Calculated properties

- β-Ga2O3 (space group C2/m), Zn-for-Ga substitution adjacent to a N-for-O substitution, charge +2, spin 1, on the Ga site with 4 O at a mean 1.84 Å and the O site with 3 Ga at a mean 1.91 Å, about C1 symmetry, nucleus: O with 3 Ga at 1.85 to 1.94 Å, 2.68 Å from the atom with the most spin: PBEsol on HSE06 geometries (remark: the ground state is unsure) ¹⁷O isotropic hyperfine coupling constant -4.39 MHz, uniaxial hyperfine constant b of the oxygen-17 nucleus (A∥ = a + 2b) -2.90 MHz, ¹⁷O NQCC 5.47 MHz, net spin within the atom's Voronoi cell 0.036 electrons
- monoclinic ZrO2 (space group P21/c), C on O's site next to Ca on Zr's site, charge -1, spin 1/2, on the O site with 3 Zr at a mean 2.09 Å, about C1 symmetry, nucleus: O with 3 Zr at 2.06 to 2.10 Å, 2.77 Å from the atom with the most spin: PBEsol on HSE06 geometries ¹⁷O isotropic hyperfine coupling constant -10.9 MHz, uniaxial hyperfine constant b of the oxygen-17 nucleus (A∥ = a + 2b) -4.77 MHz, ¹⁷O NQCC -0.64 MHz, net spin within the atom's Voronoi cell 0.033 electrons
- MgO, Sc-for-Mg substitution adjacent to an Al-for-Mg substitution, charge +1, spin 1/2, about C2v symmetry, nucleus: O with 1 Al at 1.96 Å and 5 Mg at 2.10 to 2.23 Å, 4.62 Å from the atom with the most spin, mean of 2 alike: r2SCAN on HSE06 geometries (remark: in a test radical the isotropic part was over 25% off the all-electron value) ¹⁷O isotropic hyperfine coupling constant -12.7 MHz, uniaxial hyperfine constant b of the oxygen-17 nucleus (A∥ = a + 2b) -0.20 MHz
- monoclinic HfO2, vanadium-for-Hf substitution, charge 0, spin 1/2, about C1 symmetry, nucleus: O with 1 V at 1.84 Å and 2 Hf at 2.14 to 2.18 Å, 1.84 Å from the atom with the most spin: r2SCAN on HSE06 geometries (remark: in a test radical the isotropic part was over 25% off the all-electron value) ¹⁷O isotropic hyperfine coupling constant 6.30 MHz, uniaxial hyperfine constant b of the oxygen-17 nucleus (A∥ = a + 2b) -6.31 MHz
- HfZrO4 (space group Pc), Sc-for-Hf substitution adjacent to a La-for-Zr substitution, polar orthorhombic phase, Hf and Zr in alternate (001) planes, charge -1, spin 1/2, about C1 symmetry, nucleus: O with 1 O at 2.09 Å, 1 Sc at 2.09 Å, 1 Zr at 2.09 Å and 1 La at 2.31 Å, with the most spin: r2SCAN on HSE06 geometries (remark: this charge is never the stable one; in a test radical the isotropic part was over 25% off the all-electron value) ¹⁷O isotropic hyperfine coupling constant -85.9 MHz, uniaxial hyperfine constant b of the oxygen-17 nucleus (A∥ = a + 2b) -83.4 MHz
- hexagonal BN, O-for-N substitution adjacent to a Mg-for-B substitution, at the measured lattice, charge -1, spin 1/2, about Cs symmetry, nucleus: O with 2 B at 1.40 to 1.41 Å and 1 Mg at 2.01 Å, part of the defect, 3.48 Å from the atom with the most spin: HSE06 ¹⁷O isotropic hyperfine coupling constant -28.9 MHz, uniaxial hyperfine constant b of the oxygen-17 nucleus (A∥ = a + 2b) -4.35 MHz, ¹⁷O NQCC -5.93 MHz, electric field gradient asymmetry parameter 0.70, net spin within the atom's Voronoi cell 0.036 electrons, l = 0 projected spin population in the atom's PAW sphere 0.003 electrons
- alpha-Al2O3 (space group R-3c), Zn-for-Al substitution adjacent to a Ga-for-Al substitution, charge +1, spin 1, about C1 symmetry, nucleus: O with 3 Al at 1.89 to 1.96 Å and 1 Zn at 2.07 Å, 2.63 Å from the atom with the most spin: r2SCAN on HSE06 geometries (remark: HSE06, which gave the structure, may spread the hole too far; in a test radical the isotropic part was over 25% off the all-electron value) ¹⁷O isotropic hyperfine coupling constant -19.7 MHz, uniaxial hyperfine constant b of the oxygen-17 nucleus (A∥ = a + 2b) -20.1 MHz
- ZnO, S-for-O substitution adjacent to a Cu-for-Zn substitution, charge +2, spin 1/2, about C1 symmetry, nucleus: O with 4 Zn at 1.94 to 1.99 Å, 5.43 Å from the atom with the most spin: HSE06 ¹⁷O isotropic hyperfine coupling constant -5.66 MHz, uniaxial hyperfine constant b of the oxygen-17 nucleus (A∥ = a + 2b) -1.83 MHz, ¹⁷O NQCC -0.80 MHz, electric field gradient asymmetry parameter 0.37, net spin within the atom's Voronoi cell 0.011 electrons, l = 0 projected spin population in the atom's PAW sphere 0.001 electrons